Computed values

Task: estimate the LDA result for rhombohedral Ti<sub>4</sub>Pt<sub>3</sub>NiGe<sub>4</sub> (space group R3m) (remark: doubtful: it includes the strain energy of another functional's geometry).
Answer: ΔH<sub>f</sub> -0.83 eV/atom

Task: estimate the revPBE result for PbGeSSe (space group Pmc21) (remark: doubtful: it includes the strain energy of another functional's geometry).
Answer: ΔH<sub>f</sub> -0.32 eV/atom